First-principles data

Ge in Fd-3m, in shear on (001) along [100], other stresses relaxed by r2SCAN -> shortest interatomic distance d(Ge–Ge) at the highest stress for pairs that were neighbours before straining 2.43 angstrom, largest separation of initially neighboring germanium atoms at the highest stress reached 2.56 angstrom